Calculated properties

We ran optB86b-vdW on GaPtSr in P6_3/mmc, hexagonal and found that its density of states within about 0.4 eV of the Fermi level is 0.580 states/eV per atom. When Co3PdNi3 in I4mm is calculated with r²SCAN, the density of states within about 0.4 eV of the Fermi level is 0.956 states/eV per atom, the spin polarisation near the Fermi level is -69.72 % and the largest spin moment on one atom is 2.071 μB. When neutral antisite Sc on the Ru sublattice (Sc_Ru) in GaRuSc in P-62m, hexagonal (27-atom cell) is calculated with HSE06, the density of states within about 0.4 eV of the Fermi level is 0.392 states/eV per atom. We ran LDA on CaPdIn in P31m and found that its density of states within about 0.4 eV of the Fermi level is 0.497 states/eV per atom. When orthorhombic dimolybdenum carbide is calculated with AM05, the density of states within about 0.4 eV of the Fermi level is 0.575 states/eV per atom. We ran WC on the neutral Bi self-interstitial (Bi_i) in Bi2SnLa in P4/mmm, tetragonal (32-atom cell) and found that its density of states within about 0.4 eV of the Fermi level is 0.522 states/eV per atom. When NbTi3Zr3N7 in R3m, rhombohedral is calculated with r²SCAN+SOC, the density of states within about 0.4 eV of the Fermi level is 0.392 states/eV per atom. We ran GAM on RhLa2Si3 in P6/mmm, hexagonal and found that its density of states within about 0.4 eV of the Fermi level is 0.528 states/eV per atom. We ran GGA-PBEsol on Mo on the Pd site (Mo_Pd) in Pd2B in Pnnm, orthorhombic (1 in 16) and found that its density of states within about 0.4 eV of the Fermi level is 0.358 states/eV per atom. We ran HSE06 on FeTa4P in P4/mcc, tetragonal and found that its density of states within about 0.4 eV of the Fermi level is 0.526 states/eV per atom. When the neutral N self-interstitial (N_i) in TiHf3C2N2 in C2/m, monoclinic (48-atom cell) is calculated with r²SCAN+SOC, the density of states within about 0.4 eV of the Fermi level is 0.275 states/eV per atom. When Cd on the Ca site (Cd_Ca) in RhLa2CaBa in P2/m, monoclinic (1 in 6) is calculated with HISS, the density of states within about 0.4 eV of the Fermi level is 0.715 states/eV per atom.